Simulation summary

optB86b-vdW run on Au2InGa2 (P63/mmc), +3% uniaxial strain along [0001], other dimensions held finished: density of states within about 0.2 eV of the Fermi level = 0.359 states/eV per atom, energy relative to the unstrained cell = 7.862 meV/atom, uniaxial stress, positive in tension = 4.068 GPa
DFT-PBEsol run on TiNbMoAl₂ (P-1) finished: density of states within about 0.2 eV of the Fermi level = 0.770 states/eV per atom
DFT-HSE06 run on disodium dimolybdate (P-1) (remark: without LO-TO splitting) finished: highest zone-center phonon frequency = 1020 cm⁻¹
DFT-PBEsol run on TlLiIrCl₆ (P312) (remark: doubtful) finished: density of states within about 0.2 eV of the Fermi level = 0.619 states/eV per atom